Calculations on the gas-phase ion-pair formation e⁻ + HfCl(OMe)2 → Hf(OMe)2⁺ + Cl⁻ + e⁻ with r2SCAN-D4//ωB97X-D3(BJ) (remark: not checked against measurements) yield a 0 K thermochemical limit for the reaction of 7.79 eV.
Calculations on the gas-phase dissociative electron attachment e⁻ + Se(iPr)2 → Se(iPr) + iPr⁻ with r2SCAN-D4//ωB97X-D3(BJ) (remark: not checked against measurements) yield a 0 K thermochemical limit for the reaction of 2.74 eV.
Calculations on the gas-phase ion-pair process e⁻ + Fe(CO)₂(NO) → Fe(CO)₂⁺ + NO⁻ + e⁻ with ωB97M-V//ωB97X-D3(BJ) (remark: not checked against measurements; spin-contaminated) yield a 0 K thermochemical limit for the reaction of 8.11 eV.
With PBE0-D3(BJ)//ωB97X-D3(BJ), we obtain for the gas-phase dissociative electron attachment e⁻ + SiCpF2 → SiF2⁻ + Cp (remark: not checked against measurements) a 0 K thermochemical limit for the reaction of 0.71 eV.
With ωB97M-V//ωB97X-D3(BJ), we obtain for electron ionization of gaseous GeCl₂(NH₂) with neutral loss of GeCl₂ to leave NH₂⁺ and 2 free electrons (remark: not checked against measurements) a 0 K thermochemical limit for the reaction of 12.68 eV.
With ωB97M-V//ωB97X-D3(BJ), we obtain for the gas-phase dissociative electron attachment e⁻ + SeH(SMe) → SeH + SMe⁻ (remark: not checked against measurements) a 0 K thermochemical limit for the reaction of 0.50 eV.
Calculations on the gas-phase ion-pair formation e⁻ + CH2(SiMe3)2 → (CH3)2SiCH2Si(CH3)3⁺ (rearranged) + CH3⁻ + e⁻ (parent molecule: bis(trimethylsilyl)methane) with ωB97M-V//ωB97X-D3(BJ) (remark: not checked against measurements) yield a 0 K thermochemical limit for the reaction of 9.50 eV.
With CCSD(T)//ωB97X-D3(BJ), we obtain for the gas-phase ion-pair formation e⁻ + MoMe → Mo⁺ + CH3⁻ + e⁻ (remark: not checked against measurements) a 0 K thermochemical limit for the reaction of 9.06 eV.
Calculations on the gas-phase dissociative electron attachment e⁻ + HCOOMe → O2CH + CH3⁻ (parent molecule: methyl formate) with ωB97M-V//ωB97X-D3(BJ) (remark: not checked against measurements) yield a 0 K thermochemical limit for the reaction of 3.81 eV.
Calculations on gas-phase dissociative attachment (e + P(CF₃)₃ → CF₃⁻ + P(CF₃)₂) with B2GP-PLYP-D3(BJ)//ωB97X-D3(BJ) (remark: not checked against measurements) yield a 0 K thermochemical limit for the reaction of 1.17 eV.
With ωB97M-V//ωB97X-D3(BJ), we obtain for the Pd⁺ + O₂CH + 2e⁻ product channel in the electron ionization of gas-phase Pd(O₂CH) (remark: not checked against measurements) a 0 K thermochemical limit for the reaction of 11.17 eV.
Calculations on the gas-phase dissociative ionization e⁻ + TiCp2Me2 → TiCp2Me + CH3⁺ + 2 e⁻ with B2GP-PLYP-D3(BJ)//ωB97X-D3(BJ) (remark: not checked against measurements) yield a 0 K thermochemical limit for the reaction of 11.74 eV.
With CCSD(T)//ωB97X-D3(BJ), we obtain for the gas-phase dissociative ionization e⁻ + LaH(NHMe)2 → La(NHMe)2⁺ (rearranged) + H + 2 e⁻ (remark: not checked against measurements) a 0 K thermochemical limit for the reaction of 7.54 eV.
With CCSD(T)//ωB97X-D3(BJ), we obtain for the gas-phase electron–ScCl₂Br collision process yielding the ScClBr⁺ fragment ion, a neutral Cl atom and 2 free electrons (remark: not checked against measurements) a 0 K thermochemical limit for the reaction of 12.33 eV.
Calculations on the gas-phase dissociative electron attachment e⁻ + ZrMeF2 → ZrMeF + F⁻ with CCSD(T)//ωB97X-D3(BJ) (remark: not checked against measurements; a ground state's spin is unsure) yield a 0 K thermochemical limit for the reaction of 3.69 eV.
With r2SCAN-D4//ωB97X-D3(BJ), we obtain for the gas-phase dissociative electron attachment e⁻ + Si(SiMe3)Cl3 → Si(SiMe3)Cl2 + Cl⁻ (remark: not checked against measurements) a 0 K thermochemical limit for the reaction of 0.94 eV.
Calculations on the Au(PF₃) + Cl⁻ channel of DEA to gaseous AuCl(PF₃) with PBE0-D3(BJ)//ωB97X-D3(BJ) (remark: not checked against measurements) yield a 0 K thermochemical limit for the reaction of 0.98 eV.
Calculations on the ZrCl₂(NH₂)⁻ + Cl dissociation channel of electron attachment to an isolated ZrCl₃(NH₂) molecule with r2SCAN-D4//ωB97X-D3(BJ) (remark: not checked against measurements) yield a 0 K thermochemical limit for the reaction of 4.19 eV.
With B2GP-PLYP-D3(BJ)//ωB97X-D3(BJ), we obtain for the gas-phase dissociative electron attachment e⁻ + ScMe2(OH) → ScMe(OH) + CH3⁻ (remark: not checked against measurements) a 0 K thermochemical limit for the reaction of 2.95 eV.
With r2SCAN-D4//ωB97X-D3(BJ), we obtain for the gas-phase dissociative ionization e⁻ + CF3CH2OCF2CHF2 → CHF2CF2OCHCF3 + H⁺ + 2 e⁻ (parent molecule: 1,1,2,2-tetrafluoroethyl 2,2,2-trifluoroethyl ether) a 0 K thermochemical limit for the reaction of 17.61 eV.
With r2SCAN-D4//ωB97X-D3(BJ), we obtain for the gas-phase dissociative electron attachment e⁻ + GeHMe → GeH + CH3⁻ (remark: not checked against measurements) a 0 K thermochemical limit for the reaction of 2.64 eV.
Calculations on the gas-phase ion-pair formation e⁻ + HfOI → HfO⁺ + I⁻ + e⁻ with CCSD(T)//ωB97X-D3(BJ) (remark: not checked against measurements) yield a 0 K thermochemical limit for the reaction of 7.54 eV.
With r2SCAN-D4//ωB97X-D3(BJ), we obtain for dissociative electron attachment to gas-phase W(CO)₃ producing W(CO)₂⁻ and CO (remark: not checked against measurements) a 0 K thermochemical limit for the reaction of 1.40 eV.
With ωB97M-V//ωB97X-D3(BJ), we obtain for electron-impact ion-pair formation from gas-phase Al(PH₃) giving PH₃⁺ + Al⁻ (remark: not checked against measurements) a 0 K thermochemical limit for the reaction of 9.76 eV.